Simulation summary

| Crystal | Space group | Case | Method | Lowest of the three local vibrational mode energies of C (host atoms fixed) [meV] | C vibrational energy ħω (middle of three modes, frozen host lattice) [meV] | Highest C vibrational frequency ħω in the rigid-lattice approximation [meV] |
|---|---|---|---|---|---|---|
| Mo3Si | Pm-3n | carbon trapped by the silicon vacancy, C at a site neighboring 6 Mo | r2SCAN | 20 | 27 | 42 |